Computed values

formula  symmetry  theory  crystallographic density Dx [g/cm^3]  average nearest-neighbor distance [Å]  lattice constant a [Å]  lattice parameter c [Å]  mean distance between the antimony site and the 4 closest atoms [Å]  measured
tetragonal indium antimonide InSb  P4/nmm, tetragonal  PBE+D3(BJ)  7.122  3.024  4.839  4.711  3.024  InSb (zincblende, F-43m): density = 5.7751 g/cm³ (300 K)